First-principles data

According to harmonic phonons in HSE06 (as a correction to r2SCAN's), Cs3CuPdS4 (space group Cmc21) (element: Cu) has a wavenumber of the lowest-lying q = 0 optical phonon at the HSE06 level (negative for an unstable mode) of 18 cm^-1, a HSE06 hybrid-functional frequency of the top Gamma-point mode excluding the LO shift of 373 cm^-1, a HSE06 frequency of the lowest cell-doubling zone-boundary mode (imaginary modes shown as negative) of 13 cm^-1, a HSE06 most negative phonon frequency (0 if no imaginary modes) of 0 cm^-1, a maximum phonon frequency (HSE06) of 377 cm^-1 and a HSE06 mean phonon frequency ⟨ω⟩ of 154 cm^-1. At the harmonic phonons in HSE06 (as a correction to r2SCAN's) level, La3NpO8 (space group Pm-3m) (element: Np) shows a wavenumber of the lowest-lying q = 0 optical phonon at the HSE06 level (negative for an unstable mode) of -148 cm^-1, a HSE06 hybrid-functional frequency of the top Gamma-point mode excluding the LO shift of 645 cm^-1, a HSE06 frequency of the lowest cell-doubling zone-boundary mode (imaginary modes shown as negative) of -194 cm^-1, a HSE06 most negative phonon frequency (0 if no imaginary modes) of -194 cm^-1 and a maximum phonon frequency (HSE06) of 645 cm^-1.